Sc3Pt2Sn3 [P31m, trigonal], neutral native Sc interstitial, 24-atom cell, from the pure elements by r2SCAN+SOC (remark: doubtful: it includes the strain energy of another functional's geometry) → formation enthalpy 0.93 eV
BaSr2SnO [P4/mmm, tetragonal] by PBE0 → atomic volume 29.1 A^3/atom